Task: estimate the DFT (PBEsol) result for Co3IrAl3Ga (Pmmm).
Answer: net magnetic moment 0.02 μB/atom

Task: estimate the DFT (r2SCAN) result for the (0 0 1) TiMnO4 surface (P2/c, no. 13) (9.7 Å thin film) (remark: not the ground state).
Answer: net magnetic moment 0.50 μB/atom

Q: What does MS2 give for TiMnFeAl (F-43m, no. 216)?
A: The net magnetic moment is 0.50 μB/atom.

Q: What does DFT (PBEsol) give for the (1 1 0) Fe5GaAl4 surface (P4/mmm, no. 123) (8.1 Å thin film)?
A: The net magnetic moment is 0.68 μB/atom.

Q: What does DFT (r2SCAN) give for U2PtC2 (I4/mmm, no. 139)?
A: The net magnetic moment is 0.60 μB/atom.

Q: What does DFT (PBEsol) give for a (100) film of Mn5Ge (approximately 7 Å thick, with Cu on the outermost Mn sites) (remark: doubtful: the cells may be in different spin or electronic states, so their differences needn't come from the stated change)?
A: The net magnetic moment is 0.53 μB/atom.

Task: estimate the hybrid DFT (HSE06) result for the (11-20) CrAlF6 surface (R-3, no. 148) (9.9 Å thin film).
Answer: net magnetic moment 0.38 μB/atom

Task: estimate the HSE03 result for the (1 1 0) MnRhNiGa surface (F-43m, no. 216) (4.2 Å thin film).
Answer: net magnetic moment 1.35 μB/atom

Task: estimate the DFT (r2SCAN) result for the (1 1 0) PdNi4 surface (I4/m, no. 87) (8.0 Å thin film).
Answer: net magnetic moment 0.73 μB/atom

Q: What does HSE12 give for the (0 0 1) LaFeF6 surface (Fm-3m, no. 225) (12.8 Å thin film)?
A: The net magnetic moment is 0.62 μB/atom.

Task: estimate the hybrid DFT (HSE06) result for the (10-10) GdAuSn surface (P63mc, no. 186) (4.0 Å thin film).
Answer: net magnetic moment 2.53 μB/atom

In the lab, Co0.25Ni0.75 (alloy, fcc, Fm-3m) shows a saturation moment per atom of 0.876 μB (298 K).
Q: What does vdW-DF2 give for CoNi3 (P4/mmm, no. 123)?
A: The net magnetic moment is 0.87 μB/atom.

Q: What does DFT (r2SCAN) give for MnPt4Ni5 (P4/m, no. 83)?
A: The net magnetic moment is 0.96 μB/atom.

Q: What does r2SCAN+rVV10 give for the (1 0 0) facet of sodium nickel oxide (NaNiO2) (Pmmn, no. 59) (11.2 Å thin film)?
A: The net magnetic moment is 0.35 μB/atom.

Task: estimate the rVV10 result for HfFe4Ni (F-43m, no. 216).
Answer: net magnetic moment 1.28 μB/atom

Task: estimate the DFT (PBEsol) result for MnCoPt2Ni2 (P2/m, no. 10).
Answer: net magnetic moment 1.10 μB/atom